DFT results

When Mo on C's site in C (space group Fd-3m) (neutral, 2 unpaired electrons, 1e20 defects/cm³) is calculated with PBEsol (partly with r²SCAN force constants) + T-matrix and Boltzmann transport (remark: the same calculation in r2SCAN missed its lab check; leaves out scattering by the defect's spin or reorientation; from a small supercell, whose images affect the defect strongly), the κ_ph at 300 K for a 20 nm phonon-boundary scattering length is 62.2 W/m·K, the κ_ph at 300 K for a 100 nm phonon-boundary scattering length is 162 W/m·K and the κ_ph at 300 K for a 1000 nm phonon-boundary scattering length is 294 W/m·K.